Computed values

Compound; Symmetry; Method; Result
magnesium boride MgB4; No. 62; DD-RSH-CAM; calculated band gap 0.69 eV
Sb4SeS2; R-3m; Meep, on r²SCAN+rVV10; "wire-grid extinction ratio at 193 nm 9.2 dB; wire-grid transmittance at 193 nm 24 %"